Computed values

* W solute at the Σ11 (113)/[1-10] symmetrical tilt grain boundary of bcc Mo, 1 solute atom per 0.99 nm²: DFT-r2SCAN (remark: not checked against measurements) free-surface segregation energy, ΔE_seg^FS, relative to substitutional solute in bulk Mo, for the lowest-energy site on either fracture surface (negative = segregation favored) -0.01 eV